Calculated properties

Be3La2As2P2 in Amm2 by SCAN (remark: doubtful: it includes the strain energy of another functional's geometry) => formation energy -0.77 eV/atom
Ti2CdPb in I4/mmm, neutral Ti-on-Cd antisite (Ti_Cd), simulation box of 32 atoms by r2SCAN => density of states within about 0.4 eV of the Fermi level 0.898 states/eV per atom
BaSrZrTiO6 in Pmmm by MACE-MPA-0 (machine-learned potential) => formation energy -3.29 eV/atom
Ta4RuNi(100) slab in I422, thickness t = 6.3 Å by MACE-MPA-0 (machine-learned potential) => surface energy 2.46 J/m2
corundum-type Ti2O3(0001) slab, thickness t = 6.9 Å by PBEsol => mean distance to the nearest neighbour 1.908 Å, distance between the film's outermost nuclei 5.525 Å, shortest distance between two atoms 1.816 Å
rock-salt MgS(001) slab in Fm-3m, thickness t = 12.9 Å by LDA => ionization energy 5.87 eV
ZnI2, substitutional Se on the I site (Se_I) in a sheet, substituted fraction x = 1/24 by LDA => net spin moment of the cell 1 μB, largest spin moment on one atom 0.651 μB
Ga3As2Sb(11-20) slab in P3m1, thickness t = 6.2 Å by HSE06 => electron affinity 4.55 eV
In2AlAs2Sb(010) slab in Imm2, thickness t = 8.7 Å by PBE => ionization energy 4.67 eV
In2WO6(001) slab in P42/mnm, thickness t = 19.3 Å by WC => electron affinity 3.48 eV
GeSi2N4(010) slab in P21/m, thickness t = 5.9 Å by optB88-vdW => calculated smallest direct gap 1.554 eV
BiSbSeTe2 in C2/m, free-standing 2D crystal, 2-layer-thick film by PBE+rVV10L => electron affinity 4.52 eV
CsCl-type ScAg(110) slab, thickness t = 7.2 Å by revPBE => density of states within about 0.2 eV of the Fermi level 1.194 states/eV per atom
ordered CdTe0.75S0.25 in P-43m by Stillinger-Weber (force field) => volume 31.5 Å³/atom
LaY2 in P-6m2 by PET-OMat-S (machine-learned potential) => formation energy 0.03 eV/atom
In2AlGaO6 in R3 by MACE-MPA-0+D3(BJ) (machine-learned potential) => shear modulus (Hill average) 82.07 GPa, Young's modulus (Hill average) 214.9 GPa, highest zone-centre vibration of the computed cell 646.0 cm⁻¹, energy of mixing from InGaO3 and InAlO3 in the R32 structure -1.772 meV/atom, Poisson's ratio (Hill average) 0.309, longitudinal speed of sound in a polycrystal 6.820 km/s
ZrTi4N5 in I4/m, neutral Ti vacancy, 30-atom cell by r2SCAN => density of states within about 0.4 eV of the Fermi level 0.325 states/eV per atom
LiRh(11-20) slab in P-6m2, thickness t = 5.3 Å by PBE => work function 3.70 eV
ordered Mo0.75W0.25S2, free-standing 2D crystal by GFN1-xTB (tight binding) (remark: doubtful: the cell and its end members may not have kept one structure) => energy of mixing from MoS2 and WS2 as such sheets -3.985 meV/atom
BiSbSe2Te in C2/m, free-standing 2D crystal, thickness 1 layer by PBE+D3(BJ) => formation energy -0.18 eV/atom
MgZnSe2 in P3m1 by PBE => elastic constant C13 31.62 GPa, elastic constant C33 89.43 GPa, elastic constant C44 16.26 GPa
A-La2O3 by PBEsol => formation energy -3.52 eV/atom; vs lab value: formation enthalpy -1797 kJ/mol
ordered Sn0.25Ge0.375Si0.375 in Pm, neutral vacancy on the Sn sublattice (V_Sn) (site 1 of 2), 32-atom cell, chemical potentials of the pure elements by PBEsol (remark: doubtful: it includes the strain energy of another functional's geometry) => formation energy 1.96 eV
Ge3Si3N8 in R3, neutral Ge vacancy, 28-atom cell, from the pure elements by LDA (remark: doubtful: it includes the strain energy of another functional's geometry) => formation energy 8.64 eV